Q: What does DFT (r2SCAN) give for Al2GeSe (I-42d) (temperature: 300)?
A: The c-axis phonon thermal conductivity κph at T = 300 K (Boltzmann transport equation, r²SCAN meta-GGA) is 21.68 W m⁻¹ K⁻¹ and the κL(isotopically pure)/κL(natural) − 1 (r2SCAN, 300 K) is 6.4 %.

Q: What does r2SCAN+DMFT at 600 K with no U on the anions, paramagnetic, at long wavelengths give for pyrochlore V2Lu2O7?
A: The long-wavelength refractive index from DMFT is 2.58.

Q: What does DFT (r2SCAN) give for TiV2O3 (titanium vanadium oxide) (P-3m1, trigonal)?
A: The ρ_calc is 5.56 g/cm3, the formation energy with respect to competing phases is 189 meV/atom and the cohesive energy of the solid is 6.06 eV/atom.

Q: What does r2SCAN+U give for CuCo3O4 (I4/mcm)?
A: The ρ_calc is 6.53 g/cm3 and the formation energy with respect to competing phases is 47 meV/atom.

Task: estimate the DFT (r2SCAN) result for RbTlAl2O4 (Pbca) (temperature: 400).
Answer: Γ_4ph/Γ_total of heat-carrying phonons at 400 K (r2SCAN, BTE) 14.9 % and r2SCAN BTE mean free path Λ50 at 50% thermal conductivity accumulation at 400 K 1.1 nm

Q: What does r2SCAN, with independent particles give for orthorhombic Ni3La4O10 (Cmce, orthorhombic)?
A: The film extinction coefficient at 248 nm is 0.44 and the optical constant n of the film at a wavelength of 248 nm is 2.47.

Q: What does r2SCAN+rVV10 give for CaSeO3 (Pnma, orthorhombic)?
A: The G-modulus is 33 GPa and the elastic modulus (E) is 86 GPa.

Task: estimate the DFT (r2SCAN) result for the (100) surface of Sc2Ta2C3N (I4/mmm).
Answer: surface energy 1.58 J m⁻²

Q: What does DFT (r2SCAN) give for Ti4V4Fe15Si9 (titanium vanadium iron silicide) (R3m, rhombohedral)?
A: The V/N is 11.0 Å³/atom.

Task: estimate the DFT (r2SCAN) result for NaCa3Mn4Sn4 (P4mm).
Answer: G-modulus 26 GPa and elastic modulus (E) 65 GPa

Task: estimate the Boltzmann equation in r2SCAN+U, with Pt's mass set to 48 result for PtTiO4 (platinum titanium oxide) (Cmmm, orthorhombic) (temperature: 300, mass of: Pt, mass: 48.0).
Answer: κC/(κP + κC) at T = 300 K (phonon BTE, r2SCAN+U, mass substitution on one element) 1.48 %, 4ph share of the total scattering rate of heat-carrying phonons at 300 K (r2SCAN+U phonon BTE, mass substitution on one element) 7.8 %, mean free path Λ50 at which the normalised cumulative κ_lat reaches 0.5 (r²SCAN+U BTE, one element's mass modified, T = 300 K) 41.2 nm, κ_lat(300 K) along the a axis from the BTE with r2SCAN+U force constants and mass substitution on one element 19.81 W m⁻¹ K⁻¹, κph along b (300 K, Peierls–Boltzmann equation, r²SCAN+U, mass substitution on one element) 18.57 W m⁻¹ K⁻¹ and r²SCAN+U Boltzmann transport lattice thermal conductivity κ_lat along c at 300 K with one element assigned a different mass 43.70 W m⁻¹ K⁻¹

Q: What does DFT (r2SCAN) give for the (11-20) surface of GeSiTe2 (R3m)?
A: The surface energy is 0.34 J m⁻².

Task: estimate the r2SCAN+rVV10 result for Na3SnBi2 intermetallic (Imma, orthorhombic).
Answer: energy width ΔE of the transparent range above the lowest plasmon resonance 0.00 eV, width of the hyperbolic energy window 1.43 eV, C* 1, L* colour parameter 83, colour coordinate a* -1 and b* color value (+ yellow, − blue) -1

Task: estimate the DFT (r2SCAN) result for HfSnC6 (P63mc).
Answer: ρ_calc 4.12 g/cm3, formation energy with respect to competing phases 1083 meV/atom and cohesive energy of the solid 6.10 eV/atom

Task: estimate the a learned potential, harmonic, on a structure that the potential relaxed and DFT didn't result for Ga4N3 (gallium nitride) (C2/m, monoclinic).
Answer: frequency of the softest zone-centre optic mode with a machine-learning interatomic potential (negative when imaginary) 80 1/cm, MLIP highest zone-center phonon frequency without the non-analytical correction 646 1/cm, lowest phonon frequency at cell-doubling wavevectors from a machine-learning potential (negative if imaginary) 50 1/cm, largest imaginary phonon frequency from a machine-learning potential (given as negative, 0 if none) 0 1/cm, highest phonon frequency from a machine-learned interatomic potential 685 1/cm and mean phonon frequency ⟨ω⟩ (MLIP) 336 1/cm

Q: What does DFT (r2SCAN) give for NiPt3H2 (nickel platinum hydride) (R-3m, rhombohedral) (remark: the magnetic order is undecided)?
A: The magnetic moment is 0.06 μB/atom.